Calculated properties

- PbSnSe$_3$ [R3m, #160]: PET-OMat-S (machine-learned potential) (remark: doubtful: it includes the strain energy of another functional's geometry) formation energy per atom -0.36 eV per atom
- In5GaN6 [P3m1]: PBE+D3 (remark: doubtful: it includes the strain energy of another functional's geometry) formation energy per atom -0.04 eV per atom